With r²SCAN, we obtain for AlZnAsS [R3m] ((0001) plane strained biaxially by -2.4%) an energy relative to the unstrained structure of 13.36 meV atom⁻¹ and an average in-plane stress (tensile positive) of -4.263 GPa.
With r²SCAN, we obtain for NiPdAg2O4 [P2/m] (+1% biaxial strain in the (001) plane) an energy relative to the unstrained structure of 1.449 meV atom⁻¹ and an average in-plane stress (tensile positive) of 1.828 GPa.
Calculations on CdZnHgSe3 [Cc] (+2% strain along [010], no Poisson relaxation) with r2SCAN+D3(BJ)-ATM yield an energy relative to the unstrained structure of 2.859 meV atom⁻¹ and a uniaxial stress (tension positive) of 1.712 GPa.
Calculations on MoLuO4Br [P-1] (uniaxially strained by +1.6% along [001]) with r²SCAN yield an energy relative to the unstrained structure of 1.372 meV atom⁻¹ and a uniaxial stress (tension positive) of 1.592 GPa.
With LDA, we obtain for GaAlCdSe3Te [P1] ((100) plane strained biaxially by -1.5%) an energy relative to the unstrained structure of 2.900 meV atom⁻¹ and an average in-plane stress (tensile positive) of -1.205 GPa.
With LDA, we obtain for Mg2CaH6 [P4/mmm] ((110) plane strained biaxially by +1.6%) an energy relative to the unstrained structure of 1.832 meV atom⁻¹ and an average in-plane stress (tensile positive) of 1.756 GPa.
Calculations on γ-indium(II) selenide [R3m] ((0001) plane strained biaxially by +2.4%, remaining dimensions unchanged) with PET-OMat-S+D3(BJ) (machine-learned potential) yield an energy relative to the unstrained structure of 8.726 meV atom⁻¹ and an average in-plane stress (tensile positive) of 1.873 GPa.
Calculations on InCuSSe [I212121] (uniaxially strained by -2.25% along [001]) with CHGNet 0.3.0 (machine-learned potential) yield an energy relative to the unstrained structure of 0.475 meV atom⁻¹ and a uniaxial stress (tension positive) of -0.284 GPa.